DFT results

compound & space group & theory & energy relative to the composition-weighted average of MgSiO$_3$ and MgGeO$_3$ in their Cmcm forms [meV/atom] \\
\hline
Mg$_2$SiGeO$_6$ & C2/m & GGA-PBEsol & 8.461 \\